Calculated properties

crystal	symmetry	system	method	mean distance to the nearest neighbour [Å]	distance between the film's outermost nuclei [Å]	shortest distance between two atoms [Å]
(0001) IrBa3C3N3 surface	P63/m, no. 176	8.6 Å thin film	r2SCAN	1.760	5.832	1.233
AgAl4	I4/mmm	(101) surface, 8.5 Å film	r2SCAN	2.704	7.568	2.688
(010) RuTi2 surface	Cmcm, no. 63	19.8 Å thin film	r2SCAN	2.580	17.83	2.438
HfPdSi2	Pmc21	(010) surface, 7.0 Å film	r2SCAN	2.511	5.933	2.474
NbRhNi2	Pmmn	(001) surface, 4.6 Å film	r2SCAN	2.516	2.773	2.508
half-Heusler LiZnAs	F-43m	(110) surface, 12.5 Å film	HSE06	2.528	10.80	2.452
TiCoAl	Cmcm	(110) surface, 10.9 Å film	r2SCAN	2.406	9.982	2.332
(10-10) InIrNb surface	P-62m, no. 189	13.3 Å thin film	r2SCAN	2.692	11.87	2.543
YAuO2	P63/mmc	(10-10) surface, 6.1 Å film	r2SCAN	2.052	4.993	2.011
(10-10) Zn3Sc4Si surface	R-3m, no. 166	5.4 Å thin film	r2SCAN	2.741	4.076	2.690
(100) AgRaPoF surface	P4/nmm, no. 129	7.0 Å thin film	HSE06	2.747	5.229	2.594
(010) Ag4AuPd surface	C2/m, no. 12	4.1 Å thin film	r2SCAN	2.787	2.116	2.777